compound, system, functional, remark, result
*CH₃CH₂I → *CH₂CH₂I + *H on Rh(111) predosed with iodine to 5.0 atoms nm⁻², periodic surface cell of 1.01 square nanometres, rev-vdW-DF2, this method missed its lab check on clean surfaces' barriers; an adsorbed state may be short-lived, reverse barrier referenced to the products adsorbed separately 0.49 eV
AlH(CH₃)₂* → AlH(CH₃)* + CH₃* on Cl-precovered (7.8 nm⁻²) Al/Ir-terminated IrAl(110), periodic surface cell of 1.02 square nanometres, optB88-vdW//rev-vdW-DF2, "the same calculation in rev-vdW-DF2 missed its lab check on clean surfaces' barriers; the layer rearranges into a higher form than its reference, and a lower one may exist; the saddle has no imaginary mode on a rigid slab; the surface itself rearranges; the barrier may be too low, as DFT didn't follow the whole path", reverse barrier referenced to the products adsorbed separately 1.04 eV
"CH₂CHCH₂* → CH₂CHCH* + H* on δ-Ni₂Si(100) (b < a < c), Ni-terminated, 11.5 Si nm⁻² precoverage", periodic surface cell of 1.05 square nanometres, RPBE//rev-vdW-DF2, "the surface itself rearranges; the layer rearranges into a higher form than its reference, and a lower one may exist; the barrier may be too high, as the path starts above the reactants' lowest state", reverse barrier referenced to the products adsorbed separately 1.15 eV
Si₂H₆* + Cl* → SiH₃SiH₂* + HCl* on Si-terminated TaSi₂(101̄2) with a Cl precoverage of 9.2 per nm², periodic surface cell of 1.53 square nanometres, rev-vdW-DF2, "this method missed its lab check on clean surfaces' barriers; the surface itself rearranges; the layer rearranges into a higher form than its reference, and a lower one may exist; the layer has a lower arrangement that the search missed; the barrier may be too high, as the path starts above the reactants' lowest state; may include a further rebuilding of the surface; the layer is metastable", reverse barrier referenced to the products adsorbed separately 2.01 eV
the reaction SiH4* → SiH3* + H* on Si-terminated NbSi2(10-12) precovered with 3.9 N(CH3)2 per nm², 1.53 nm² cell, RPBE//rev-vdW-DF2, "the layer rearranges into a higher form than its reference, and a lower one may exist", "reverse barrier referenced to the products adsorbed separately 0.46 eV; change in apparent activation energy relative to the clean surface, both measured from the gas phase 0.81 eV"
the reaction SiH3CH3* → SiH2CH3* + H* on Si-terminated C54-TiSi2(111) precovered with 5.9 I per nm², 1.36 nm² cell, optB88-vdW//rev-vdW-DF2, "the same calculation in rev-vdW-DF2 missed its lab check on clean surfaces' barriers; the surface itself rearranges; the layer has a lower arrangement that the search missed; the layer rearranges into a higher form than its reference, and a lower one may exist", reverse barrier referenced to the products adsorbed separately 0.83 eV
the reaction Si2H6* → 2 SiH3* on Ru(10-15) precovered with 5.9 Si per nm², 1.35 nm² cell, rev-vdW-DF2, this method missed its lab check on clean surfaces' barriers, reverse barrier referenced to the products adsorbed separately 1.78 eV; E_TS relative to the gas-phase reactant -3.15 eV
the reaction H2* → 2 H* on Mo(110) precovered with 3.6 PF3 per nm², 1.12 nm² cell, optB88-vdW//rev-vdW-DF2, the same calculation in rev-vdW-DF2 missed its lab check on clean surfaces' barriers, reverse barrier referenced to the products adsorbed separately 1.00 eV
reaction SiH3CH3* → CH3* + SiH3* on Si-terminated CoSi2(111) precovered with 5.4 CH3 per nm², periodic surface cell of 1.12 square nanometres, RPBE//rev-vdW-DF2, the surface itself rearranges; the layer rearranges into a lower form than its reference, reverse barrier referenced to the products adsorbed separately 2.69 eV
the reaction NiCl2* → NiCl* + Cl* on Al/Ni-terminated NiAl(110) precovered with 7.5 Cl per nm², 0.94 nm² cell, rev-vdW-DF2, "this method missed its lab check on clean surfaces' barriers; the saddle has no imaginary mode on a rigid slab; the layer rearranges into a higher form than its reference, and a lower one may exist", "reverse barrier referenced to the products adsorbed separately 1.01 eV; E_TS relative to the gas-phase reactant -1.92 eV; change in apparent activation energy relative to the clean surface, both measured from the gas phase 0.94 eV"
the reaction Al(N(CH3)2)* → Al* + N(CH3)2* on Al/Rh-terminated RhAl(110) precovered with 4.0 Cl per nm², 1.01 nm² cell, rev-vdW-DF2, "this method missed its lab check on clean surfaces' barriers; the layer rearranges into a higher form than its reference, and a lower one may exist; an adsorbed state may be short-lived; the barrier may be too high, as the path starts above the reactants' lowest state", reverse barrier referenced to the products adsorbed separately 0.31 eV
SiH₃CH₃* → CH₃* + SiH₃* on tetragonal MoSi₂(112) (Si-terminated) with 19.4 Mo/nm² preadsorbed, periodic surface cell of 1.24 square nanometres, r2SCAN+rVV10//rev-vdW-DF2, the same calculation in rev-vdW-DF2 missed its lab check on clean surfaces' barriers; the surface itself rearranges; the layer rearranges into a lower form than its reference; an adsorbed state may be short-lived, reverse barrier referenced to the products adsorbed separately 1.86 eV
fragmentation of surface-bound AlH(CH₃)₂ into surface-bound AlH(CH₃) and CH₃ on aluminum-terminated Al₃Ta(110) with 17.2 predeposited aluminum atoms per square nanometer, periodic surface cell of 1.4 square nanometres, RPBE//rev-vdW-DF2, "the surface itself rearranges; the barrier may be too high, as the path starts above the reactants' lowest state", reverse barrier referenced to the products adsorbed separately 0.27 eV
surface reaction SiH₂I₂* → SiH₂I* + I* on silicon-terminated tetragonal WSi₂(112) precovered with 4.8 CH₃/nm², periodic surface cell of 1.24 square nanometres, RPBE//rev-vdW-DF2, "the surface itself rearranges; the barrier may be too high, as the path starts above the reactants' lowest state; the layer rearranges into a higher form than its reference, and a lower one may exist", reverse barrier referenced to the products adsorbed separately 0.84 eV
SiH₃CH₃(ad) → SiH₂CH₃(ad) + H(ad) on Ni/Si-terminated NiSi(111) precovered with CO at 8.6 × 10¹⁴ cm⁻², periodic surface cell of 1.16 square nanometres, rev-vdW-DF2, "this method missed its lab check on clean surfaces' barriers; the surface itself rearranges; the layer rearranges into a higher form than its reference, and a lower one may exist", reverse barrier referenced to the products adsorbed separately 1.24 eV
HF* → F* + H* step on Si-terminated Mo₃Si(110) carrying a preadsorbed fluorine density of 17.7 per nm², periodic surface cell of 1.35 square nanometres, rev-vdW-DF2, "this method missed its lab check on clean surfaces' barriers; the surface itself rearranges; the layer rearranges into a higher form than its reference, and a lower one may exist; the barrier may be too high, as the path starts above the reactants' lowest state", reverse barrier referenced to the products adsorbed separately 1.64 eV